Calculated properties

Formula & Case & Theory & Remark & Passivation reaction energy (negative if exothermic) exchanging atoms with rhombohedral Sb and Si (Fermi level at mid-gap of Si0.75Ge0.25) [eV] \\
\hline
Si dangling bond (backed by two O and one Si) with Sb in place of the Si near the interface of SiO2 on Si0.75Ge0.25(110) strained to Si & 1.4 Å into the amorphous SiO2 from interface 1 & HISS & one site in one model; not checked against measurements & 1.26 \\